Computed values

gaseous RhBr(CO)2 (name: bromodicarbonylrhodium) was studied in ωB97X-D3(BJ), where its Rh–Br distance equals 2.373 Å, its shortest Rh–C bond length (central atom to ligand) equals 1.806 Å, its longest Rh–C distance from the central atom to a ligand equals 1.878 Å, its smallest Br–Rh–C bond angle equals 98 °, its largest Br–Rh–C bond angle equals 173 ° and its C-Rh-C bond angle equals 90 °.
Within ωB97X-D3(BJ), gaseous RhBr(CO)3⁻ (doublet, anion of: bromotricarbonylrhodium) is found to have a Rh–Br distance of 2.590 Å, a shortest Rh–C bond length (central atom to ligand) of 1.868 Å, a longest Rh–C distance from the central atom to a ligand of 1.924 Å, a smallest Br–Rh–C bond angle of 94 °, a largest Br–Rh–C bond angle of 149 ° and a smallest angle between two Rh–C bonds at the same Rh atom of 96 °.